{"compound": "the gas-phase reaction GaCl2(NEt2) → GaHCl2 + EtN=CHMe", "method": "ωB97M(2)//PBE0-D3(BJ)", "remark": "not checked against measurements", "ΔH‡ (298 K), one step [kJ/mol]": 161.7}
{"compound": "amorphous oxide of In and Ga in the atomic ratio 3:1", "system": "In atom (bonded to 5 O; 3.19 Å from the defect) at an O vacancy (charge +2; the missing O was bonded to 2 In and 1 Ga; nearest metals In at 2.4 Å, In at 2.5 Å, Ga at 3.0 Å, In at 3.2 Å and Ga at 3.4 Å)", "method": "DFT (r2SCAN)", "remark": "such values missed their lab check, which had only other elements; a learned potential made the glass", "¹¹⁵In quadrupolar coupling constant C_Q [MHz]": 233, "asymmetry parameter of the nuclear quadrupole interaction": 0.49}
{"compound": "vacant O site in amorphous In–Zn oxide (In:Zn = 1:2)", "method": "HSE06 (relaxed in HSE06) + transition-state theory with r2SCAN prefactors", "remark": "a learned potential made the glass; not checked against measurements", "σ_Ea of the defect diffusion coefficient over samples, charge +2, 100 to 400 °C [eV]": 0.12}
{"compound": "Au ad-cluster of 6 atoms on Ta(110)", "system": "no reaction with the surface", "method": "r2SCAN+rVV10", "remark": "this method missed its lab check", "energy of the heaped or upright form less the flat-lying form [eV]": 1.70}
{"compound": "CoCl2(10-14) facet", "system": "reaction Co* + CO(g) → Co(CO)* at a top Co atom (originally bonded to 5 Cl), periodic surface cell, 1.49 nm² in area", "method": "ωB97M-V//r2SCAN+rVV10", "remark": "not checked against measurements; another spin state is close in energy", "reaction energy for uptake of the ligand [eV]": -0.30}
{"compound": "polar o-ZrO2 with 6.25% of the cations replaced by Sc and 1.56% of the O sites left vacant as compensation", "system": "(111) thin film under +2% biaxial strain, one quasirandom Zr30Sc2O63 supercell", "method": "r2SCAN+rVV10", "remark": "not checked against measurements", "average clamped static dielectric constant": 28.5, "static dielectric constant perpendicular to the film plane at constant strain": 27.4, "orientationally averaged ε_∞": 4.99, "static relative permittivity ε_r along the long axis a at constant strain": 22.2, "strain-clamped static dielectric constant ε_bb": 29.6, "polar-axis (c) static dielectric constant, strain-clamped": 33.9}
{"compound": "one added water molecule (whole or as two hydroxyls) in amorphous Ga-Zn oxide (Ga:Zn = 1:5)", "system": "at a site beside a void where it rests at charge 0 as two hydroxyls, with O bonded to Zn at 2.02 Å, Zn at 2.03 Å, Zn at 2.22 Å, and O bonded to Zn at 1.99 Å, Zn at 2.03 Å, Zn at 2.08 Å", "method": "HISS", "remark": "a learned potential made the glass; not checked against measurements, and a related check on crystals missed; one site in one model; includes a lasting rearrangement of the glass", "energy of the dissociated state (two OH groups) relative to the molecular state [eV]": -0.99}
{"compound": "pristine W(110)", "system": "MoCl5 adsorbed on a full inhibitor layer of (dimethylamino)trimethylsilane (bound by SiMe3(NMe2) → SiC5H14N* + ½ H2; 2.0 per nm²), 10 Pa gas pressure, 1.48 nm² cell", "method": "transition-state theory on r2SCAN+rVV10", "remark": "not checked against measurements; the inhibitors move aside, over an unknown barrier; with estimated vibrations", "log₁₀ of the equilibrium fractional surface coverage of the undissociated molecule at 400 °C, reactions excluded": 0.0}
{"compound": "dissociative (e,2e) ionization of gas-phase Si(NH2)3 to NH2⁺ and neutral Si(NH2)2", "method": "PBE0-D3(BJ)//ωB97X-D3(BJ)", "remark": "not checked against measurements", "thermochemical reaction threshold ΔE(0 K) [eV]": 13.57}
{"compound": "elementary step CHCN* + * → CH* + CN* on Co(0001)", "method": "r2SCAN+rVV10//rev-vdW-DF2", "remark": "not checked against measurements", "Δ_rE for separately adsorbed species [eV]": -0.04}
{"compound": "two-atom system of uncharged Al and Sb in free space", "system": "lowest potential curve found, separated-atom asymptote set to zero", "method": "scalar-relativistic r2SCAN", "remark": "not checked against measurements", "interaction energy at a separation of 1.2 Å [eV]": 47.48, "interaction energy at a separation of 1.3 Å [eV]": 32.09, "interaction energy at a separation of 1.4 Å [eV]": 21.68, "interaction energy at a separation of 1.5 Å [eV]": 14.42, "interaction energy at a separation of 1.6 Å [eV]": 9.274, "interaction energy at a separation of 1.8 Å [eV]": 3.064}
{"compound": "gas-phase reaction [Mo(OH)4]2 → 2 Mo(OH)4", "method": "a collision-limit estimate on r2SCAN-D4//PBE0-D3(BJ)", "remark": "not checked against measurements; a ground state's spin is unsure", "log10 k_∞ (s⁻¹), upper bound, 200 °C": 1.2, "log10 k_∞ (s⁻¹), upper bound, 300 °C": 4.6, "log10 k_∞ (s⁻¹), upper bound, 400 °C": 7.0}
{"compound": "reaction Ru(cyclo[CCHCHCHCHCH])(chd)* → Ru(chd)* + cyclo[CCHCHCHCHCH]* on Ru(0001) precovered with 7.5 CO per nm²", "system": "1.59 nm² cell, chd: 1,3-cyclohexadiene", "method": "harmonic transition-state theory on RPBE//rev-vdW-DF2", "log10 of the forward rate constant in s⁻¹ at 200 °C": 3.0, "log10 of the forward rate constant in s⁻¹ at 300 °C": 4.7, "log10 of the forward rate constant in s⁻¹ at 400 °C": 5.9, "log10 of the backward rate constant in site⁻¹ s⁻¹ at 300 °C and unit coverages": 6.0}
{"compound": "pristine Pt(111)", "system": "(1-ethyl-1,4-cyclohexadiene)(ethylbenzene)ruthenium adsorbed, 1.07 nm² of surface per supercell", "method": "rev-vdW-DF2//r2SCAN+rVV10", "remark": "this method missed its lab check on desorption; crowded by its periodic images; its electronic state is in doubt; the adsorbed molecule has a nearly broken bond", "adsorption energy for molecular (undissociated) adsorption, negative if favorable [eV]": -2.87}
{"compound": "freestanding MoS2 monolayer with adsorbed SiH4", "system": "undissociated, 0.72 molecules/nm²", "method": "RPA+rSE@PBEsol//r2SCAN+rVV10", "remark": "not checked against measurements", "electronic adsorption energy ΔE_ads, exothermic negative [eV]": -0.18}
{"compound": "GaAl7N8", "space_group": "Cm", "system": "Ge on Ga's site, an ordered alloy", "method": "DFT (r2SCAN)", "N_unpaired (q = +1)": 0.0, "N_unpaired (q = 0)": 1, "N_unpaired (q = -1)": 0.0}
{"compound": "amorphous In-Zn oxide (In:Zn = 1:3)", "system": "In atom (bonded to 5 O; to 6 O without the defect; 2.82 Å from the defect) at an O vacancy (charge 0; the missing O was bonded to 2 In and 2 Zn; nearest metals Zn at 1.6 Å, Zn at 1.8 Å, In at 1.9 Å, In at 2.8 Å and Zn at 2.9 Å)", "method": "DFT (r2SCAN)", "remark": "not checked against measurements; a learned potential made the glass; with the core hole its sign may differ", "ΔE_B(In 1s, initial state) with respect to the pristine-film In average [eV]": 0.08, "change in the atom's initial-state In 1s binding energy on introducing the defect [eV]": 0.09}
{"compound": "PH3 adsorbed on bare α-quartz SiO2(0001) with siloxane-bridge termination", "system": "undissociated, 0.70 molecules/nm²", "method": "r2SCAN+rVV10", "surface distortion energy [eV]": 0.00, "deformation energy of the adsorbate [eV]": 0.00, "interaction energy of adsorbate and substrate frozen in their adsorbed geometries [eV]": -0.16, "nonlocal dispersion component of E_ads [eV]": -0.11, "zero-point energy change upon adsorption (ΔZPE) [eV]": 0.03, "harmonic wavenumber of the highest-frequency adsorbate mode [cm^-1]": 2414}
{"compound": "Si(001) with an overlayer of SiO2 (model 4)", "system": "Si atom (bonded to 3 Si at 2.33 to 2.36 Å; 0.0 Å from the defect's centre; 1.1 Å into the Si from the interface) at a Si dangling bond (backed by three Si, a centre of the Pb family) (charge -1; 1.1 Å into the Si from the interface) in a stack", "method": "r2SCAN ΔSCF on HSE06 geometries", "remark": "atoms' shifts narrowly missed their lab check; one small model of the interface; the frozen core made Si's shifts 12% too large in test molecules", "Si 2p core-level shift relative to the mean binding energy inside defect-free Si [eV]": -1.54}
{"compound": "monoclinic HfO2", "system": "Co_i center, minimum-energy configuration at every charge state", "method": "hybrid DFT (HSE06)", "remark": "not checked against measurements", "defect relaxation volume in charge state +3 at E_F = E_VBM [Å³]": 7.6, "charge-state +3 relaxation volume, Fermi level pinned to the conduction band edge [Å³]": 7.7}
{"compound": "single Ir adatom on Ir(111) with 25% of the surface-layer atoms replaced by Zr", "method": "transition-state theory on PBEsol with r2SCAN+rVV10's prefactor", "remark": "not checked against measurements; functionals disagree on its spin; the added element's arrangement is assumed", "hopping rate per path in the easiest direction at 25 °C [s⁻¹]": 0.011, "hopping rate per path in the easiest direction at 100 °C [s⁻¹]": 7.6, "hopping rate per path in the easiest direction at 250 °C [s⁻¹]": 13000, "hopping rate per path in the easiest direction at 400 °C [s⁻¹]": 840000}
{"compound": "beta-Si3N4", "space_group": "P63/m", "system": "vacancy of Si next to interstitial H, charge -3, atom: N with 1 H at 1.03 Å and 2 Si at 1.68 Å, 1.0 Å from the defect", "method": "HSE06 ΔSCF on r2SCAN geometries", "remark": "such values missed their lab check", "N 1s core-level shift relative to the same site in the perfect crystal [eV]": -1.81, "N 1s core-level binding energy shift relative to the average over N sites in the perfect crystal [eV]": -2.11}
{"compound": "Si substituting for Ti at the metastable form of the coincidence interface of C54 TiSi2(001) with N-terminated wurtzite AlN(000-1)", "system": "substituting for Ti 0.8 Å from the interface plane, one antisite atom per 0.79 nm², matched at 4:9 surface cells, rotated by 0.1°, AlN strained by 2.5% and 1.9%, with a the shortest axis and c the longest", "method": "DFT (r2SCAN)", "remark": "not checked against measurements; an idealized interface, with no sites tried inside the AlN; the clean interface may be only metastable; the antisite atom relaxes over 1 Å off that site", "solute segregation energy, referenced to a substitutional site in bulk TiSi2 (negative values favour segregation) [eV]": -3.41}
{"compound": "gaseous GaMeF2", "system": "name: difluoro(methyl)gallium", "method": "ωB97M-V without VV10//ωB97X-D3(BJ)", "remark": "not checked against measurements", "isotropic static electronic polarizability [Å³]": 5.73}
{"compound": "gas-phase dissociative ionization e⁻ + V(NEtMe)2 → V(NEtMe)⁺ (rearranged) + NEtMe + 2 e⁻", "method": "PBE0-D3(BJ)//ωB97X-D3(BJ)", "remark": "not checked against measurements", "thermochemical reaction threshold ΔE(0 K) [eV]": 8.94}
{"compound": "clean RuAl(110)", "system": "C atom (bonded to H and 2 C, and to Ru of the surface; one of 4 alike) of intact adsorbed HfCp(NMe2)3, at a coverage of 1.00/nm²", "method": "RPBE ΔSCF on r2SCAN+rVV10 geometries", "remark": "not checked against measurements; partly dissociated, with a bond stretched by over 18%; at best metastable, as a reacted form is lower", "core-level C 1s binding-energy shift (relative to C bonded to H, 2 C and Hf in gaseous HfCp(NMe2)3, after adding the adsorbate-free surface's work function) [eV]": -1.37}
{"compound": "aqueous cleavage of the B-O bond of [B(OH)2F-OSiH3]⁻ (a cluster model of borosilicate glass) by acid hydrolysis with H3O⁺", "system": "reactants plus 3 explicit H2O, etchant conc. 1 M, dissociative mechanism", "method": "ωB97M-V/SMD//B3LYP-D4", "remark": "this method missed its lab check", "Gibbs free energy barrier at 25 °C (largest rise from the reactants or any preceding minimum) [kJ/mol]": 32.5, "log10 of the Eyring rate constant per bond (s⁻¹) at 25 °C and 1 M etchant": 7.1, "decimal logarithm of the second-order Eyring rate coefficient per bond in dm³ mol⁻¹ s⁻¹ at 25 °C and infinite dilution": 8.8}
{"compound": "Cu substituting for Ti in amorphous TiN", "system": "average over sites", "method": "DFT (r2SCAN)", "remark": "not checked against measurements; a learned potential made the glass", "E_sub with μ_Cu and μ_Ti set to the bulk elements [eV]": 3.19}
{"compound": "C", "space_group": "#194", "system": "graphitic lattice, stretched along [2-1-10], otherwise stress-free", "method": "r2SCAN+rVV10", "ΔV/V_0 at 15% tensile strain [%]": 12.7, "ΔV/V_0 at 17.5% tensile strain [%]": 14.6, "ΔV/V_0 at 18.8% tensile strain [%]": 15.4, "ΔV/V_0 at 19.4% tensile strain [%]": 15.6, "ΔV/V_0 at 20% tensile strain [%]": 16.6, "ΔV/V_0 at 22.5% tensile strain [%]": 18.6}
{"compound": "amorphous oxide with a metal composition of In:Ga:Zn = 1:1:4", "system": "H atom (neighbours Zn at 1.70 Å (which has 3 O), Zn at 1.79 Å (4 O); nearest O at 2.73 and 2.92 Å) at an O vacancy holding one H (charge +1; as H on metal; the missing O was bonded to 4 Zn; nearest metals Zn at 1.9 Å, Zn at 2.1 Å, Zn at 2.4 Å, Zn at 2.8 Å and Zn at 2.9 Å)", "method": "LAK on r2SCAN geometries", "remark": "such values missed their lab check, which had only other elements; a learned potential made the glass", "²H quadrupole coupling C_Q (eQV_zz/h) [MHz]": 0.039, "asymmetry parameter of the nuclear quadrupole interaction": 0.81}
{"compound": "antipolar orthorhombic (Pbca) HfO2 with Ta on 12.5% of the cation sites and N on 6.25% of the anion sites", "system": "stress-free, one quasi-random Hf28Ta4O60N4 cell", "method": "r2SCAN+rVV10", "remark": "not checked against measurements", "energy referenced to the polar Pca21 structure [meV per formula unit]": -12.4}
{"compound": "Si(100)-(2×1) passivated with one H per dimer atom (two per dimer)", "system": "etch step (*Ge)2(*GeH)SiH + HCl(g) → (*Ge)2SiHCl + *GeH2 (HCl breaking the Si-Ge dimer bond; Ge in place of three of the site's Si neighbours), periodic surface cell, 1.18 nm² in area", "method": "transition-state theory on RPBE//r2SCAN+rVV10", "remark": "r2SCAN+rVV10 missed its lab check on barriers", "log10 of the rate in s⁻¹ at which a free site reacts over the barrier with the gas at 1 Torr, 25 °C": -23.0, "log10 of the rate in s⁻¹ at which a free site reacts over the barrier with the gas at 1 Torr, 250 °C": -11.8, "log10 of the rate in s⁻¹ at which a free site reacts over the barrier with the gas at 1 Torr, 600 °C": -5.7}